Compound; Space group; Theory; DOS near E_F (about ±0.4 eV) [states/eV per atom]; Spin polarisation near the Fermi level [%]; Highest spin magnetic moment among all atomic sites [μ_B]; Formation energy referenced to the Pmmm phases of Ta5NbC6 and Cr5NbC6 [meV atom⁻¹]
Ta2Cr3NbC6; Pmmm, #47; DFT (PBEsol); 0.589; 37.86; 1.958; 72.29